First-principles data

Crystal  Symmetry  System  Method  Result  expt.
Tb₂ThAl₆  I4₁/amd  -  r2SCAN meta-GGA  crystallographic density Dx 6.33 g/cc; E_compound − E_competing phases 17 meV per atom; D(EF) 0.37 per eV per atom  -
Sr₂Y₂RhPd₃  Pmm2  -  r2SCAN meta-GGA  crystallographic density Dx 6.58 g/cc; E_compound − E_competing phases 36 meV per atom; cohesive energy 4.41 eV atom⁻¹; D(EF) 0.39 per eV per atom  -
Rb₂Sn₂O₃  Imma  -  r2SCAN meta-GGA  crystallographic density Dx 4.64 g/cc; cohesive energy 3.93 eV atom⁻¹  -
TaPtGe  Pnma  -  r2SCAN meta-GGA  crystallographic density Dx 15.55 g/cc; E_compound − E_competing phases 85 meV per atom; cohesive energy 6.28 eV atom⁻¹; D(EF) 0.45 per eV per atom  -
Rb₅GdO₄  P2₁/m  -  r2SCAN meta-GGA  crystallographic density Dx 4.66 g/cc; E_compound − E_competing phases 1 meV per atom; cohesive energy 3.69 eV atom⁻¹  -
NaCaSb₃O₉  R3̄  -  r2SCAN meta-GGA  crystallographic density Dx 5.13 g/cc; E_compound − E_competing phases 1 meV per atom; cohesive energy 4.57 eV atom⁻¹  -
LiSO₃Cl (lithium chlorosulfate)  C2/m  -  r2SCAN+rVV10  crystallographic density Dx 2.12 g/cc; E_compound − E_competing phases -16 meV per atom; cohesive energy 4.02 eV atom⁻¹  -
anatase titanium(IV) oxide  I4₁/amd  -  r2SCAN meta-GGA  crystallographic density Dx 3.88 g/cc; cohesive energy 6.77 eV atom⁻¹  density = 3.89 g/cm³ (anatase), cohesive energy = 6.5625 eV per atom (anatase, 0 K)
CaThIr  Cmcm  -  r2SCAN+rVV10  crystallographic density Dx 8.65 g/cc; E_compound − E_competing phases 28 meV per atom; cohesive energy 6.06 eV atom⁻¹; D(EF) 0.77 per eV per atom  -
D022 TaNi₃  I4/mmm  -  r2SCAN meta-GGA  crystallographic density Dx 12.35 g/cc; cohesive energy 5.82 eV atom⁻¹; D(EF) 0.36 per eV per atom  -
h-boron nitride  -  -  r2SCAN+rVV10  crystallographic density Dx 2.33 g/cc; E_compound − E_competing phases -1249 meV per atom; cohesive energy 6.96 eV atom⁻¹  density = 2.27 g/cm³ (h-BN), cohesive energy = 6.6 eV per atom (hexagonal)
CsRh₂P₂  I4/mmm  -  DFT (PBE)  crystallographic density Dx 5.86 g/cc; cohesive energy 4.59 eV atom⁻¹; D(EF) 0.30 per eV per atom  -
MgPtSi  Pnma  -  r2SCAN meta-GGA  crystallographic density Dx 8.58 g/cc; E_compound − E_competing phases 5 meV per atom; cohesive energy 4.79 eV atom⁻¹; D(EF) 0.28 per eV per atom  -
Nd3CuAl5  Amm2  no spin  r2SCAN meta-GGA  crystallographic density Dx 5.17 g/cc; D(EF) 0.467 per eV per atom  -
Nd₄Ni₂PbSb₃  R3m  -  r2SCAN meta-GGA  crystallographic density Dx 7.72 g/cc; E_compound − E_competing phases 75 meV per atom; D(EF) 0.32 per eV per atom  -
BaHF  F-43m  -  vdW-DF-cx  crystallographic density Dx 4.39 g/cc; E_compound − E_competing phases 34 meV per atom  -